Calculations on ring-C6 adsorbed on Rh(211) (ring-C6: a ring of bare carbon atoms) with rev-vdW-DF2 yield a sum of net atomic Bader charges over the adsorbate of -1.12 e, a work function shift on adsorption at 1 adsorbate per 1.07 nm² of 0.16 eV and a highest harmonic wavenumber of the adsorbate of 1107 1/cm.
Calculations on NH₂* on N(CH₃)₂-precovered Mo(110), 4.5 N(CH₃)₂ nm⁻² (1.12 nm² cell) with rev-vdW-DF2 (remark: the layer rearranges into a higher form than its reference, and a lower one may exist) yield a sum of net atomic Bader charges over the adsorbate of -0.54 e, an adsorption-induced work function change of -0.06 eV and a highest harmonic wavenumber of the adsorbate of 3407 1/cm.
With r2SCAN+rVV10, we obtain for AlMe2Cl adsorbed on bare α-Al2O3(0001) (coverage 0.73 per nm², intact) an adsorbate charge state from Bader charge analysis (net charge, electron gain negative) of 0.08 e and an adsorption-induced change in vacuum level, ΔE_vac of -0.15 eV.
Calculations on the OC(O)C(O)CC(O)O adsorbate on Cu(111) with rev-vdW-DF2 yield a sum of net atomic Bader charges over the adsorbate of -2.03 e, a work function shift on adsorption at 1 adsorbate per 0.9 nm² of 1.64 eV and a highest harmonic wavenumber of the adsorbate of 1737 1/cm.
Calculations on SiH3(NEt2) adsorbed on bare RuAl(110) (coverage 1.00 per nm², intact) with r2SCAN+rVV10 (remark: at best metastable, as a reacted form is lower in r2SCAN+rVV10) yield an adsorbate charge state from Bader charge analysis (net charge, electron gain negative) of 0.05 e and a work function change upon adsorption of -0.70 eV.
Calculations on the CCHCH₂CHCCH₂CH₂CHO adsorbate on Ir(111) with rev-vdW-DF2 yield a sum of net atomic Bader charges over the adsorbate of -0.96 e, a work function shift on adsorption at 1 adsorbate per 1.03 nm² of -1.15 eV and a highest harmonic wavenumber of the adsorbate of 3031 1/cm.
Calculations on SiH3(NMe2) adsorbed on bare In0.5Ga0.5As(110) (coverage 0.69 per nm², intact) with r2SCAN+rVV10 (remark: the alloy is an ordered stand-in) yield an adsorbate charge state from Bader charge analysis (net charge, electron gain negative) of 0.04 e and an adsorption-induced change in vacuum level, ΔE_vac of -0.65 eV.
With r2SCAN+rVV10, we obtain for H₂O on fluorinated m-ZrO₂(1̄11), surface F density 18.0 × 10¹⁴ cm⁻² (coverage 0.75 per nm², intact) (remark: the surface is metastable, as it has a lower form; a bond of the surface opens) an adsorbate charge state from Bader charge analysis (net charge, electron gain negative) of 0.07 e and an adsorption-induced change in vacuum level, ΔE_vac of -0.34 eV.
Calculations on Co(CO)3(NO) adsorbed on bare NiAl(110) (coverage 1.08 per nm², intact) with r2SCAN+rVV10 yield an adsorbate charge state from Bader charge analysis (net charge, electron gain negative) of -1.98 e and a work function change upon adsorption of 0.41 eV.
Calculations on C₂H₄ on an amorphous SiO₂ film surface with [OH] = 4.1 nm⁻² (coverage 0.69 per nm², intact) with r2SCAN+rVV10 (remark: one small patch, and a learned potential made the glass; the surface is metastable, as it has a lower form; at best metastable, as a reacted form is lower in r2SCAN+rVV10) yield an adsorbate charge state from Bader charge analysis (net charge, electron gain negative) of 0.05 e and an adsorption-induced change in vacuum level, ΔE_vac of -0.05 eV.
Calculations on EtSH adsorbed on amorphous HfO2 with 6.7 F per nm² (coverage 0.84 per nm², intact) with r2SCAN+rVV10 (remark: one small patch, and a learned potential made the glass; the surface is metastable, as it has a lower form) yield an adsorbate charge state from Bader charge analysis (net charge, electron gain negative) of 0.13 e and an adsorption-induced change in vacuum level, ΔE_vac of -0.67 eV.
With rev-vdW-DF2, we obtain for CH₂CCHCC adsorbed on the ScSi (010) face terminated by scandium and silicon (c axis shortest, b axis longest) a sum of net atomic Bader charges over the adsorbate of -2.50 e, a work function shift on adsorption at 1 adsorbate per 1.16 nm² of 0.54 eV and a highest harmonic wavenumber of the adsorbate of 3013 1/cm.
With rev-vdW-DF2, we obtain for adsorbed RuOF on Ru(0001) with preadsorbed N at 5.9 atoms/nm² (1.02 nm² cell) a sum of net atomic Bader charges over the adsorbate of -0.36 e, an adsorption-induced work function change of 0.21 eV and a highest harmonic wavenumber of the adsorbate of 706 1/cm.
Calculations on CH3CH(CH3)NCHCNC(CH2)CH3 adsorbed on Ni-terminated δ-Ni2Si(100) (axes b < a < c) with rev-vdW-DF2 yield a sum of net atomic Bader charges over the adsorbate of -0.24 e, a work function shift on adsorption at 1 adsorbate per 1.57 nm² of -0.82 eV and a highest harmonic wavenumber of the adsorbate of 3091 1/cm.
Calculations on SiH₂Cl₂ adsorbed at the fluorinated (101̄0) face of wurtzite ZnO, 11.9 F per square nanometre (coverage 0.75 per nm², intact) with r2SCAN+rVV10 (remark: the surface is metastable, as it has a lower form; at best metastable, as a reacted form is lower in r2SCAN+rVV10) yield an adsorbate charge state from Bader charge analysis (net charge, electron gain negative) of 0.05 e and an adsorption-induced change in vacuum level, ΔE_vac of -0.53 eV.
With r2SCAN+rVV10, we obtain for HNMe2 adsorbed on β-Si3N4(0001) with 6.0 NH2 and 6.0 NH per nm² (coverage 0.67 per nm², intact) an adsorbate charge state from Bader charge analysis (net charge, electron gain negative) of 0.00 e and an adsorption-induced change in vacuum level, ΔE_vac of 0.03 eV.